First-principles data

formula & space group & system & functional & result \\
\hline
Hf3P & I-4 & - & HSE06 hybrid DFT & average DOS within approximately ±0.4 eV of the Fermi level 0.438 states/eV per atom \\
Si6CSn4Ge & P1 & substitutional Sb on the Sn site (Sb_Sn) (site 2 of 4), on 1 of 12 sublattice sites & DFT (PBEsol) & average DOS within approximately ±0.4 eV of the Fermi level 0.179 states/eV per atom \\
MgYSc4 & P4/mmm & - & r2SCAN meta-GGA & average DOS within approximately ±0.4 eV of the Fermi level 1.512 states/eV per atom \\
BaRh3Zn2 & P6/mmm & - & DFT (PBEsol) & average DOS within approximately ±0.4 eV of the Fermi level 1.092 states/eV per atom; Hill shear modulus 51.00 GPa; VRH Young's modulus 134.6 GPa; elastic constant C11 177.9 GPa; elastic constant C12 93.70 GPa; elastic constant C13 89.79 GPa \\
Sr2Ta5O9 & P4/mmm & - & DFT (PBEsol) & average DOS within approximately ±0.4 eV of the Fermi level 0.186 states/eV per atom \\
W2Ir9Ni & P4/mmm & - & r²SCAN+rVV10 & average DOS within approximately ±0.4 eV of the Fermi level 0.686 states/eV per atom \\
Be2Ru & P6_3/mmc & neutral Be monovacancy (V_Be) (site 2 of 2), 36-atom supercell & M11-L & average DOS within approximately ±0.4 eV of the Fermi level 0.654 states/eV per atom \\
Mg2FeRh4Ge & P4/mmm & - & r²SCAN+rVV10 & average DOS within approximately ±0.4 eV of the Fermi level 0.235 states/eV per atom; spin polarisation near the Fermi level 0.31 %; maximum atom-resolved spin moment 3.532 μ_B \\
AgCu2 & Fd-3m & neutral Cu monovacancy (V_Cu), 24-atom supercell & DFT (PBEsol) & average DOS within approximately ±0.4 eV of the Fermi level 0.318 states/eV per atom \\
Sn6GeSi5 & Pm & - & HISS & average DOS within approximately ±0.4 eV of the Fermi level 0.014 states/eV per atom \\
Ba3Sr2Sb3 & P63/mcm & neutral Ba-on-Sr antisite, 32-atom cell & HSEsol & average DOS within approximately ±0.4 eV of the Fermi level 0.331 states/eV per atom \\
TaMo3S4Se4 & P1 & substitutional As on the Se site (As_Se) (site 3 of 4), on 1 of 8 sublattice sites & HSE06+D3(BJ) & average DOS within approximately ±0.4 eV of the Fermi level 0.295 states/eV per atom \\
GdCo3Ga2 & P6/mmm & neutral Gd monovacancy (V_Gd) (6-fold site), 36-atom supercell & DFT (PBEsol) & average DOS within approximately ±0.4 eV of the Fermi level 1.087 states/eV per atom; spin polarisation near the Fermi level -38.88 %; maximum atom-resolved spin moment 6.911 μ_B \\
WSn3S4Se4 & R3m & neutral S vacancy (next to 3 Sn), 48-atom cell & r²SCAN+SOC & average DOS within approximately ±0.4 eV of the Fermi level 0.253 states/eV per atom \\
HfNi4Al3 & R-3m & neutral antisite Ni on the Hf sublattice (Ni_Hf), 32-atom supercell & optB88-vdW & average DOS within approximately ±0.4 eV of the Fermi level 0.529 states/eV per atom \\
Sc2Ti2BiSb & I4mm & - & r²SCAN+SOC & average DOS within approximately ±0.4 eV of the Fermi level 1.058 states/eV per atom \\
MoMnFeAl & P4mm & - & HSE06 hybrid DFT & average DOS within approximately ±0.4 eV of the Fermi level 0.224 states/eV per atom \\
ErNi3Si2 & P6/mmm & - & r2SCAN meta-GGA & average DOS within approximately ±0.4 eV of the Fermi level 0.962 states/eV per atom; spin polarisation near the Fermi level -44.06 %; maximum atom-resolved spin moment 2.663 μ_B \\
Ti3Nb2Al2C3 & R-3m & - & r²SCAN+SOC & average DOS within approximately ±0.4 eV of the Fermi level 0.335 states/eV per atom \\
V2ZnN & R-3m & neutral antisite vanadium on the Zn sublattice, 28-atom supercell & OFR2 & average DOS within approximately ±0.4 eV of the Fermi level 0.621 states/eV per atom \\
SrCaNb2O6 & I-42m & - & HSE06 hybrid DFT & average DOS within approximately ±0.4 eV of the Fermi level 0.234 states/eV per atom \\
Mo2Ru3Co2 & P3m1 & - & r2SCAN meta-GGA & average DOS within approximately ±0.4 eV of the Fermi level 0.952 states/eV per atom; spin polarisation near the Fermi level -21.12 %; maximum atom-resolved spin moment 2.001 μ_B \\
Ti2CGe MAX phase & - & neutral C interstitial (C_i), 32-atom supercell & r2SCAN meta-GGA & average DOS within approximately ±0.4 eV of the Fermi level 0.385 states/eV per atom \\
Mg3Pd2AuGa3 & P-62m & neutral Ga monovacancy (V_Ga), 27-atom supercell & HSE06 hybrid DFT & average DOS within approximately ±0.4 eV of the Fermi level 0.287 states/eV per atom \\
Sr3Cr2O8 & R-3m & neutral O vacancy (5-fold site), 26-atom cell & r2SCAN meta-GGA & average DOS within approximately ±0.4 eV of the Fermi level 0.198 states/eV per atom; spin polarisation near the Fermi level 99.92 %; total spin moment per cell 6 μ_B; maximum atom-resolved spin moment 1.577 μ_B \\
ordered Zr0.6Ti0.4N & C2/m & - & HSE06 hybrid DFT & average DOS within approximately ±0.4 eV of the Fermi level 0.302 states/eV per atom \\
HfTiRh2Si2 & Pmn21 & - & DFT (PBEsol) & average DOS within approximately ±0.4 eV of the Fermi level 0.676 states/eV per atom; Hill shear modulus 102.1 GPa; VRH Young's modulus 262.5 GPa; highest phonon frequency at q = 0 for the cell used in the calculation 400.3 cm^-1; energy of mixing ΔE_mix (reference states: TiRhSi and HfRhSi, both in space group Pnma) 6.62 meV atom⁻¹; Poisson's ratio ν_H in the Hill approximation 0.285 \\
Ni2InTe & Pbcm & - & DFT-LDA & average DOS within approximately ±0.4 eV of the Fermi level 0.616 states/eV per atom \\
ErNi2P2 & I4/mmm & - & HSE06 hybrid DFT & average DOS within approximately ±0.4 eV of the Fermi level 0.216 states/eV per atom; spin polarisation near the Fermi level 1.43 %; maximum atom-resolved spin moment 3.005 μ_B \\
Ni6SiSb & P4/mmm & substitutional Bi on the Sb site (Bi_Sb), on 1 of 4 sublattice sites & HSE06 hybrid DFT & average DOS within approximately ±0.4 eV of the Fermi level 0.362 states/eV per atom \\
Ta2AlC MAX phase & - & substitutional N on the C site (N_C), on 1 of 8 sublattice sites & OFR2 & average DOS within approximately ±0.4 eV of the Fermi level 0.326 states/eV per atom \\
CoNiAl12 & P-1 & - & DFT (PBEsol) & average DOS within approximately ±0.4 eV of the Fermi level 0.406 states/eV per atom; energy of mixing ΔE_mix (reference states: NiAl6 and CoAl6, both in space group C2/m) -1.082 meV atom⁻¹ \\